| Crystal | Symmetry | Method | Result |
|---|---|---|---|
| Sr3Fe3N5 | P-1 | r²SCAN | magnetic moment 0.00 μB per atom |
| Mn2FeWO6 | P1 | r2SCAN+U | formation energy -2.01 eV per atom |